near-interface V_Ga at the Al2O3/In0.5Ga0.5As(001) interface, As-terminated, 5.4 Å from interface 1 toward the In0.5Ga0.5As bulk, top As-terminated (001) In0.5Ga0.5As/Al2O3 boundary, bonds to 4 As by HSE06 hybrid DFT (remark: one site in one model; one charge is only metastable; not converged with the cell's size; this method missed its lab check) -> energy of the -1/-2 transition level relative to the valence-band edge of In0.5Ga0.5As 0.60 eV, thermodynamic transition level (-1/-2), energy below the conduction band edge of In0.5Ga0.5As -0.08 eV, -1/-2 trap level above the valence band edge of amorphous Al2O3 4.67 eV, energy from the -1/-2 transition level up to the amorphous Al2O3 CBM 0.77 eV
In vacancy near the pseudomorphic In0.5Ga0.5As/InP(001) interface, 6.7 Å into the InP from interface 1, site bonded to 4 P by HISS (remark: one site in one model; a metastable level in HSE06; the defect moves or rebonds away from this site; the same calculation in HSE06 missed its lab check) -> energy of the +3/+2 transition level relative to the valence-band edge of In0.5Ga0.5As 0.40 eV